DFT results

SrReF6 [Fm-3m], (110) surface, 9.2 Å film by r2SCAN+rVV10 => electron affinity χ 4.2 eV
(110) tetragonal GeMoO₄ surface [No. 109], 6.8 Å thin film by DFT-r2SCAN => electron affinity χ 4.9 eV
(100) orthorhombic CdPb₂S₃ surface [No. 44], 4.2 Å thin film by SCAN+rVV10 => electron affinity χ 3.3 eV
(11-20) wurtzite CdO surface [No. 186], 3.6 Å thin film by DFT-r2SCAN => electron affinity χ 4.6 eV